DFT results

With r2SCAN, we obtain for body-centered cubic Pb a D(E) averaged from about 0.2 eV below to about 0.2 eV above EF of 0.577 states/eV per atom and an average Fermi velocity of 13.43 10⁵ m/s. With PBEsol, we obtain for NiAu (C2/m, #12) (-2% (100) biaxial strain) a D(E) averaged from about 0.2 eV below to about 0.2 eV above EF of 1.171 states/eV per atom, an electron spin polarization in an energy window around EF of -57.30 %, a highest spin moment of any atom of 0.328 μ_B and a half-trace of the in-plane stress tensor (compression negative) of -6.633 GPa. With PBEsol, we obtain for NbW₂ (Fmmm, #69) a D(E) averaged from about 0.2 eV below to about 0.2 eV above EF of 0.459 states/eV per atom and an average Fermi velocity of 7.791 10⁵ m/s. With PBEsol, we obtain for V₄C₂AsCl (P-6m2, #187) (constrained to the Co₄C₂AsCl lattice) a D(E) averaged from about 0.2 eV below to about 0.2 eV above EF of 0.664 states/eV per atom. With LAK, we obtain for rock-salt AlAs (Fm-3m, #225) (-3% (001) biaxial strain) a D(E) averaged from about 0.2 eV below to about 0.2 eV above EF of 0.308 states/eV per atom, an average Fermi velocity of 7.408 10⁵ m/s and a half-trace of the in-plane stress tensor (compression negative) of -6.809 GPa. Calculations on TaMoIrCo₅ (Amm2, #38) with PBE yield a D(E) averaged from about 0.2 eV below to about 0.2 eV above EF of 0.811 states/eV per atom, an electron spin polarization in an energy window around EF of 12.02 % and a highest spin moment of any atom of 0.658 μ_B. Calculations on AuCuSn₂ (P-3m1, #164) (ε_[0001] = +1.2%, uniaxial) with PBEsol yield a D(E) averaged from about 0.2 eV below to about 0.2 eV above EF of 0.328 states/eV per atom, an average Fermi velocity of 11.40 10⁵ m/s and an energy relative to the unstrained structure of 1.052 meV per atom. With AM05, we obtain for rock-salt TiN (+1.5% (001) biaxial strain) a D(E) averaged from about 0.2 eV below to about 0.2 eV above EF of 0.415 states/eV per atom, an average Fermi velocity of 7.171 10⁵ m/s, an energy relative to the unstrained structure of 8.844 meV per atom and a half-trace of the in-plane stress tensor (compression negative) of 9.966 GPa.